{"formula": "diamond (C)", "case": "Pd_C, charge 0, spin 1, about C3v symmetry, nucleus: C with 4 C at 1.54 to 1.56 Å, 2.95 Å from the atom with the most spin, mean of 3 alike", "xc": "HSE06 hybrid DFT", "isotropic HFCC for ¹³C [MHz]": 7.64, "dipolar ¹³C hyperfine coupling constant T (A∥ = a_iso + 2T) [MHz]": -0.57, "∫(ρ↑ − ρ↓) dV over the atom's Voronoi cell [electrons]": 0.018, "l = 0 projected spin population in the atom's PAW sphere [electrons]": 0.002, "net p-electron spin within the atom's projector augmented-wave sphere [electrons]": 0.011}
{"formula": "3C-SiC", "sg": "F-43m", "case": "interstitial Si, 3C polytype, charge +3, spin 1/2, about C3v symmetry, nucleus: C with 4 Si at 1.87 to 1.89 Å, 5.65 Å from the atom with the most spin, mean of 4 alike", "xc": "HSE06 hybrid DFT", "remark": "the cell is far too small for this state", "isotropic HFCC for ¹³C [MHz]": 17.6, "dipolar ¹³C hyperfine coupling constant T (A∥ = a_iso + 2T) [MHz]": 0.02, "∫(ρ↑ − ρ↓) dV over the atom's Voronoi cell [electrons]": 0.003, "l = 0 projected spin population in the atom's PAW sphere [electrons]": 0.002}